{"compound": "gaseous MoO(Me-amd)", "system": "name: (N,N'-dimethylacetamidinato)oxomolybdenum", "method": "ωB97M-V//ωB97X-D3(BJ)", "Mo 4d component of the MO emptied upon vertical ionization [%]": 36, "Mo 5s component of the MO emptied upon vertical ionization [%]": 34, "O 2p component of the MO emptied upon vertical ionization [%]": 19, "residual weight of the vertically ionized orbital after projecting out the occupied free-atom shells [%]": 9, "RMS radius of the vertically ionized orbital [Å]": 1.7}
{"compound": "gaseous MoCl5(NMe3)", "system": "name: pentachloro(trimethylamine)molybdenum", "method": "ωB97M-V//ωB97X-D3(BJ)", "Mo 4d component of the MO emptied upon vertical ionization [%]": 61, "Cl 3p component of the MO emptied upon vertical ionization [%]": 36, "RMS radius of the vertically ionized orbital [Å]": 1.7}
{"compound": "gaseous MoCpMe", "system": "name: (cyclopentadienyl)(methyl)molybdenum", "method": "ωB97M-V//ωB97X-D3(BJ)", "Mo 4d component of the MO emptied upon vertical ionization [%]": 82, "C 2p component of the MO emptied upon vertical ionization [%]": 16, "RMS radius of the vertically ionized orbital [Å]": 1.5}
{"compound": "gaseous Mo(CO)(PMe3)", "system": "name: carbonyl(trimethylphosphine)molybdenum", "method": "ωB97M-V//ωB97X-D3(BJ)", "Mo 4d component of the MO emptied upon vertical ionization [%]": 68, "O 2p component of the MO emptied upon vertical ionization [%]": 17, "C 2p component of the MO emptied upon vertical ionization [%]": 13, "RMS radius of the vertically ionized orbital [Å]": 1.6}
{"compound": "gaseous MoClBr2", "system": "name: dibromochloromolybdenum", "method": "ωB97M-V//ωB97X-D3(BJ)", "Mo 4d component of the MO emptied upon vertical ionization [%]": 70, "Cl 3p component of the MO emptied upon vertical ionization [%]": 18, "Br 4p component of the MO emptied upon vertical ionization [%]": 10, "RMS radius of the vertically ionized orbital [Å]": 1.6}
{"compound": "gaseous Mo(CO)3(PMe3)", "system": "name: tricarbonyl(trimethylphosphine)molybdenum", "method": "ωB97M-V//ωB97X-D3(BJ)", "Mo 4d component of the MO emptied upon vertical ionization [%]": 69, "O 2p component of the MO emptied upon vertical ionization [%]": 16, "C 2p component of the MO emptied upon vertical ionization [%]": 12, "RMS radius of the vertically ionized orbital [Å]": 1.8}
{"compound": "gaseous MoH(CO)2", "system": "name: dicarbonylhydridomolybdenum", "method": "ωB97M-V//ωB97X-D3(BJ)", "Mo 4d component of the MO emptied upon vertical ionization [%]": 76, "O 2p component of the MO emptied upon vertical ionization [%]": 14, "C 2p component of the MO emptied upon vertical ionization [%]": 8, "RMS radius of the vertically ionized orbital [Å]": 1.6}
{"compound": "gaseous MoO2Cl", "system": "name: chlorodioxomolybdenum", "method": "ωB97M-V//ωB97X-D3(BJ)", "Mo 4d component of the MO emptied upon vertical ionization [%]": 57, "O 2p component of the MO emptied upon vertical ionization [%]": 19, "Mo 5s component of the MO emptied upon vertical ionization [%]": 16, "residual weight of the vertically ionized orbital after projecting out the occupied free-atom shells [%]": 5, "RMS radius of the vertically ionized orbital [Å]": 1.4}
{"compound": "gaseous MoCl(NCMe)2", "system": "name: bis(acetonitrile)chloromolybdenum", "method": "ωB97M-V//ωB97X-D3(BJ)", "Mo 4d component of the MO emptied upon vertical ionization [%]": 51, "Mo 5s component of the MO emptied upon vertical ionization [%]": 36, "RMS radius of the vertically ionized orbital [Å]": 1.7}
{"compound": "gaseous MoCl4(PMe3)2", "system": "name: tetrachlorobis(trimethylphosphine)molybdenum", "method": "ωB97M-V//ωB97X-D3(BJ)", "Mo 4d component of the MO emptied upon vertical ionization [%]": 68, "Cl 3p component of the MO emptied upon vertical ionization [%]": 27, "RMS radius of the vertically ionized orbital [Å]": 1.7}
{"compound": "gaseous MoMeF", "system": "name: fluoro(methyl)molybdenum", "method": "ωB97M-V//ωB97X-D3(BJ)", "Mo 4d component of the MO emptied upon vertical ionization [%]": 46, "Mo 5s component of the MO emptied upon vertical ionization [%]": 39, "C 2p component of the MO emptied upon vertical ionization [%]": 5, "residual weight of the vertically ionized orbital after projecting out the occupied free-atom shells [%]": 5, "RMS radius of the vertically ionized orbital [Å]": 1.6}
{"compound": "gaseous MoI4", "system": "name: molybdenum tetraiodide", "method": "ωB97M-V//ωB97X-D3(BJ)", "Mo 4d component of the MO emptied upon vertical ionization [%]": 56, "I 5p component of the MO emptied upon vertical ionization [%]": 43, "RMS radius of the vertically ionized orbital [Å]": 2.1}